Computed values

crystal; space group; theory; atomic volume [Å^3/atom]
Sr3Ni7N4; Immm; r2SCAN; 15.8
orthorhombic Al4MgS7; Pmn21; r2SCAN; 23.8
monoclinic AgCa2ScSe4; P2/m; r2SCAN; 23.9
VPd6Au5; Immm; r2SCAN; 15.9
tetragonal Ag2GaLa3; P4/mmm; r2SCAN; 27.4
orthorhombic AlFeV6; Amm2; r2SCAN; 13.2
triclinic CoFe3; P-1; r2SCAN; 11.5
SrErF5; C2/c; r2SCAN; 13.3